Simulation summary

* Li₃Mg (Fm-3m): GGA-PBE magnetic moment 0.0 μB/atom
* P₄OS₃ (R3m): r²SCAN+D4 magnetic moment 0.0 μB/atom
* RbMgRhI₆ (Imma): r²SCAN+rVV10 magnetic moment 0.0 μB/atom
* V₃O₄F (Cc): r²SCAN+U magnetic moment 0.0 μB/atom
* CuNb₄N₅ (P-6m2): r²SCAN (remark: the magnetic order is undecided) magnetic moment 0.1 μB/atom
* MgTaO₂N (P-1): HSE magnetic moment 0.0 μB/atom
* defect chalcopyrite MgGa₂Se₄: r²SCAN magnetic moment 0.0 μB/atom
* Y₂Hf₃Os₂Ir₃ (P4/mmm): GGA-PBE magnetic moment 0.0 μB/atom